DFT results

## D023 TiAl3 (I4/mmm), (001) surface, ending in 2 Al over Al
DFT-r2SCAN results
electron work function: 4.18 eV

## hexagonal La₂O₃, diffusion of interstitial Zn, q = +2
DFT-r2SCAN results
remark: The lowest form's or the saddle's largest moves, in the smaller cell and then in HSE06, add up to over 0.8 Å, so HSE06's value is less sure
Em in the (0 0 1) plane: 0.30 eV
upper bound on the 3D migration barrier: 1.73 eV

## monoclinic Rb₄ThMo₄O₁₆ (C2/c), Nb incorporated on the Th sublattice
DFT-HSE06 results
trap level Et − Ev (0/1+): 3.51 eV
trap depth Ec − Et (0/1+): 1.63 eV
trap level Et − Ev (1−/0): 4.37 eV
trap depth Ec − Et (1−/0): 0.78 eV

## Sc3In (Pm-3m), (110) surface, ending in half a plane of ScIn over 2 Sc
DFT-r2SCAN results
shift of the outer Sc atoms toward the vacuum, relative to the slab midplane: -0.14 Å
shift of the outer In atoms toward the vacuum, relative to the slab midplane: -0.22 Å

## rock-salt MgO, diffusion of interstitial Sn, q = +2
DFT-r2SCAN results
E_mig for 3D diffusion: 1.74 eV

## orthorhombic TlVO(SO₄)₂ (P2₁2₁2₁), Ti incorporated on the vanadium sublattice
r2SCAN with HSE06 band edges results
remark: further charges may be stable
ZPL (e⁻ capture at q = 0): 1.55 eV
Franck-Condon shift dFC for capture of an electron by a center of charge 0: 1.05 eV
⟨ħω⟩ (e⁻ capture, initial q = 0): 46 meV
classical barrier height Eb for radiationless electron capture at defect charge 0: 0.06 eV

## orthorhombic MnVO₄ (001) surface (Imma), 2 O termination above V
r2SCAN+U results
calculated energy gap at the surface: 1.58 eV

## BaPd2Sb2 (I4/mmm), (101) surface, ending in Sb over Pd
r2SCAN+rVV10 results
E_surf: 0.93 J m⁻²

## tetragonal Ba₇SrTi₈O₂₄ (100) surface (I4mm), Ba₇SrO₈ termination above Ti₈O₁₆ and, on the other side, Ti₈O₁₆ termination above Ba₇SrO₈
DFT-r2SCAN results
mean specific surface energy: 1.14 J m⁻²
filled surface-state position with respect to the VB maximum: 0.81 eV
mean tensile surface stress τ (in-plane average): 2.0 N/m

## trigonal SrFeRuO₆ (112̄2) surface (P312), O termination above 2 O, from the bulk band edges
DFT-HSE06 results
electron affinity χ: 5.34 eV

## orthorhombic CuMnCrO₄ (110) surface (Imma), MnCrO₂ termination above 2 O, from the bulk band edges
DFT-r2SCAN results
electron affinity χ: 4.62 eV

## Ag3VSe3S (R3m), (10-11) surface, ending in half a plane of Ag over Se, from the bulk band edges
r2SCAN+rVV10 results
ionization potential: 4.19 eV